DFT results

r²SCAN+D3(BJ)-ATM+SOC gives Cs2SnBrCl3I2 (Fmm2, no. 42) a mixing energy relative to Cs2SnBr4I2 and Cs2SnCl4I2 in the I4/mmm structure of 2.652 meV atom⁻¹.